A Zn atom (bonded to 4 O at 1.92 to 2.06 Å) in amorphous 1:2:1 indium-gallium-zinc oxide (quenched sample no. 1, free of defects) was studied in HSE06 on r²SCAN geometries (remark: such values missed their lab check; a learned potential made the glass; the sign means little, as η is near 1), where its zinc-67 quadrupolar coupling C_Q equals 19.6 MHz.
The reaction RuCp2 → C10H9Ru* + H* (by C-H scission, on the surface's metal atoms; RuCp2 = bis(cyclopentadienyl)ruthenium) at a full inhibitor layer of butylphosphonic acid (bound by BuPO3H2 → PC4H10O3* + ½ H2; 5.6 per nm²) on clean TiN(100) surface (in-plane cell area 1.78 nm², pressure of the gas 10 Pa) was studied in transition-state theory on rev-vdW-DF2//r²SCAN+rVV10 (remark: not checked against measurements; a surface atom is drawn up, over an unknown barrier; from a constrained structure, not a true saddle; its electronic state is in doubt; with estimated vibrations), where its log10 of the surface reaction rate constant relative to the adsorbed state, k in s⁻¹, T = 250 °C equals -92.6.
Within PBE0-D3(BJ)/SMD//B3LYP-D4, the aqueous oxidation of the Si-Si bond of SiH2(OH)-Si(SiH3)2GeH3 (a cluster model of SiGe) by peracetic acid (stepwise oxidation mechanism, 3 additional explicit waters, etchant concentration 1 mol/L) (remark: this method missed its lab check; the change with temperature is unreliable) is found to have a log10 k (Eyring, per bond, k in s⁻¹, 80 °C, 1 M etchant) of -0.8.
Within DD-r²SCAN + one-dimensional multiphonon theory with HSE06 coupling, a Be dopant on a Hf site (Be_Hf) in monoclinic hafnia (total spin moment of 1 μB in the -1 charge state and 0 μB in the -2 charge state) (remark: it has rearranged away from the named sites; one charge is never the lowest (negative U); the host also self-traps holes; from an extrapolated curve; near or past the s-wave limit, so it only shows fast capture; such values missed their lab check badly, and real capture can be far faster) is found to have a σp (direct multiphonon, 300 K, q = -2) of 4.2e-13 cm².